Calculated properties

WO$_{3}$ [P2$_{1}$/c], +2.4% shear, axes [001] and [010] by DFT-r2SCAN (remark: doubtful: two programs disagree under PBEsol) -> nearest-neighbor distance averaged over all atoms 1.788 Å, minimum first-shell distance around O 1.751 Å, distance from O to its farthest first-shell neighbor 2.019 Å
CuBSSe [Cc] by TASK -> electron band mass 0.42 m_e